Simulation summary

compound, functional, remark, bond dissociation energy at 0 K [eV]
the gas-phase dissociation SiMe3Cl → SiMe2Cl + CH3, B2GP-PLYP-D3(BJ)//ωB97X-D3(BJ), not checked against measurements, 3.86